Calculated properties

Task: estimate the r²SCAN+rVV10 result for a surface Si atom (bonded to 3 Si, and to C of the adsorbate; 1.5 Å below the adsorbate-free surface's top heavy atom) beside reacted GaEt3 (split into C4H10FGa (with F from the slab, with no bond to the surface) and C2H5 (on Si)) on F/Si(100)-(2×1) (1 ML, one F per dimer atom) (coverage 0.85 per nm²) (remark: other products may be lower).
Answer: smallest bond length d(Si–Si) 2.36 angstrom, longest Si-Si bond distance 2.41 angstrom and Si–C bond length to the adsorbate 1.89 angstrom